{"compound": "intermetallic BaCdAl", "space_group": "I4/mmm", "method": "PBEsol", "formation energy [eV per atom]": -0.2}
{"compound": "AuPbCl₃ (gold lead chloride)", "space_group": "Pm", "method": "PBEsol", "remark": "without LO-TO splitting", "highest zone-center phonon frequency [cm⁻¹]": 338}
{"compound": "As₂OS₂", "space_group": "Cmc2₁", "method": "DSH", "theoretical band gap [eV]": 1.9}
{"compound": "intermetallic Ca₃Mg₄Ag₂La₃", "space_group": "Imm2", "method": "PBEsol", "formation energy [eV per atom]": -0.1}